Simulation summary

Calculations on Rb2CaCdF6 (Pmc21) with DFT (r2SCAN) yield an electron self-trapping energy of 0.27 eV and a depth of the self-trapped electron's level of 1.72 eV. Calculations on Sc<sub>2</sub>AlSiSe<sub>4</sub> (No. 164) with hybrid DFT (HSE06) yield an energy of formation of -1.4 eV/atom. Calculations on the (10-17) surface plane of Al<sub>5</sub>Rh<sub>3</sub>O<sub>12</sub> (No. 146) with DFT (r2SCAN) (remark: may be polar) yield a surface energy of 2.2 J/m2. Calculations on KMnW<sub>2</sub>O<sub>8</sub> (No. 2) with DFT (r2SCAN) yield a volume of 13 Å³/atom. Calculations on Ca<sub>3</sub>GaO (No. 74) with DFT (r2SCAN) yield a density of 3.15 g/cm³, a cohesive energy of 3.90 eV/atom and a states at Fermi level of 0.725 per eV per atom. With hybrid DFT (HSE06), we obtain for BaZn<sub>3</sub>(NH<sub>2</sub>)<sub>3</sub>ClF<sub>4</sub> (No. 1) a calculated least direct gap of 5.07 eV, a calculated band gap with spin-orbit coupling of 5.01 eV, a density of 3.39 g/cm³ and an energy above competing phases of 48 meV/atom. With r2SCAN+rVV10, we obtain for the (130) surface plane of Cs<sub>2</sub>CdSe<sub>2</sub> (No. 72) a surface energy of 0.3 J/m2. Calculations on Hf<sub>2</sub>Zr<sub>4</sub>Fe<sub>9</sub>Co<sub>3</sub> (No. 164) with DFT (r2SCAN) yield a largest atomic moment of 2.57 μB, a magnetisation of 0.93 T, a size of the spin polarisation at Fermi level of 11 % and a lead of parallel spins over the best other order of 67 meV per magnetic atom. With r2SCAN+rVV10, we obtain for Al<sub>2</sub>Hf<sub>3</sub>N<sub>6</sub> (No. 166) a mean surface energy of the equilibrium shape of 1.64 J/m², a share of the equilibrium shape on its main form of face of 44 %, a flatness of the equilibrium shape of 1.85, an elongation of the equilibrium shape of 1, a sphericity of the equilibrium shape of 0.86 and a formation energy of a 5 nm particle of -1.577 eV per atom. Calculations on Hf3Cu2Sn (Cmcm) (no spin) with DFT (r2SCAN) yield an energy of formation of -0.1 eV/atom. With DFT (r2SCAN), we obtain for Ti16WRu15 (Fm-3m) a density of 8.83 g/cm³, an energy above competing phases of 7 meV/atom, a cohesive energy of 6.33 eV/atom and a states at Fermi level of 0.25 per eV per atom. With DFT (r2SCAN), we obtain for the (112) surface plane of CoNi<sub>3</sub>Si<sub>8</sub> (No. 139) (non-spin-polarized) a surface energy of 1.3 J/m2. Calculations on Cs2GeTeSe2 (C2/m) with G0W0 with the Bethe-Salpeter equation (from r2SCAN) (remark: estimated for the indirect exciton, with the direct one at 1.84 eV) yield a calculated optical gap by G0W0 and the Bethe-Salpeter equation of 1.76 eV. With DFT (r2SCAN), we obtain for MgAuAl (No. 216) an energy of formation of -0.5 eV/atom. With r2SCAN+rVV10, we obtain for the (103) surface plane of MgSb<sub>2</sub> (No. 71) a surface energy of 0.4 J/m2. Calculations on the (0001) surface plane of GaAl<sub>3</sub>O<sub>6</sub> (No. 148) with DFT (r2SCAN) (remark: with the H2O split) yield an adsorption energy of H2O on a metal or metalloid ion of -1.60 eV and an adsorption energy of H2O on a metal or metalloid ion less that of NH3 of 0.08 eV. Calculations on the (001) surface plane of Zr<sub>14</sub>O<sub>3</sub>N<sub>13</sub> (No. 6) with DFT (PBEsol) yield a surface energy of 0.1 J/m2. Calculations on Cs<sub>2</sub>HgSnSe<sub>4</sub> (No. 132) with r2SCAN+rVV10 yield a shear modulus of 16 GPa and a Young's modulus of 42 GPa. With hybrid DFT (HSE06), we obtain for AgBiO3 (R-3) a net moment of 0.0 μB/atom. Calculations on RbBaAu<sub>3</sub> (No. 63) with DFT (r2SCAN) yield a volume of 31 Å³/atom. With r2SCAN+rVV10, we obtain for AgBiS<sub>2</sub> (No. 164) a density of 6.61 g/cm³, an energy above competing phases of 58 meV/atom, a cohesive energy of 3.24 eV/atom and a states at Fermi level of 0.24 per eV per atom. When AgBiS2 (matildite, P-3m1) is measured, the density is 6.9 g/cm³ (specific gravity of mineral). Calculations on the (11-22) surface plane of FeV<sub>3</sub>N<sub>4</sub> (No. 194) with DFT (r2SCAN) yield a surface energy of 2.9 J/m2. With r2SCAN+rVV10, we obtain for Ag2PbAl2Sn3S8 (P21/c) an energy of formation of -0.7 eV/atom. Calculations on Ba<sub>7</sub>Cu<sub>8</sub>ZnSi<sub>16</sub>O<sub>48</sub> (No. 1) with hybrid DFT (HSE06) yield a volume of 14 Å³/atom. Calculations on TlGaO<sub>2</sub> (No. 166) with DFT (r2SCAN) yield a bulk modulus of 127 GPa. Calculations on the (211) surface plane of α-RhBi<sub>4</sub> with r2SCAN+rVV10 yield a work function of 3.9 eV. Calculations on LuZrN<sub>2</sub> (No. 129) with DFT (r2SCAN) yield an energy of formation of -2.0 eV/atom. Calculations on Sr6Ga2O8(NH2)F (C2) with DFT (r2SCAN) yield a shear modulus of 42 GPa and a Young's modulus of 107 GPa. With DFT (r2SCAN), we obtain for InGaSb<sub>2</sub> (No. 122) a density of 5.58 g/cm³, an energy above competing phases of 7 meV/atom and a cohesive energy of 2.82 eV/atom. With r2SCAN+rVV10, we obtain for ThNTe<sub>3</sub> (No. 129) a volume of 29 Å³/atom. Calculations on Hf<sub>2</sub>Se<sub>3</sub> (No. 70) with r2SCAN+rVV10 yield a density of 8.93 g/cm³, a cohesive energy of 5.74 eV/atom and a states at Fermi level of 0.389 per eV per atom. Calculations on Sc<sub>2</sub>ReB<sub>3</sub> (No. 63) with DFT (r2SCAN) yield a volume of 12 Å³/atom.